Calculated properties

clean Mo(100) + 7.6 F/nm², recoil ejection of MoF from the surface, whole MoF group kicked away from the surface along its normal, ligands shared with neighbours included, 8 Mo-Mo and 1 F-Mo surface bonds, Mo 1.60 Å below the topmost atom, 0.79 nm² slab cell at 0 K, single trajectory, 7.767 eV recoil; r2SCAN molecular dynamics; perpendicular kinetic energy E_⊥ of MoF at 15.51 fs 6.25 eV; perpendicular kinetic energy E_⊥ of MoF at 32.62 fs 4.58 eV; perpendicular kinetic energy E_⊥ of MoF at 51.42 fs 3.39 eV; perpendicular kinetic energy E_⊥ of MoF at 73.06 fs 2.46 eV; perpendicular kinetic energy E_⊥ of MoF at 102.48 fs 1.64 eV; perpendicular kinetic energy E_⊥ of MoF at 134.8 fs 1.11 eV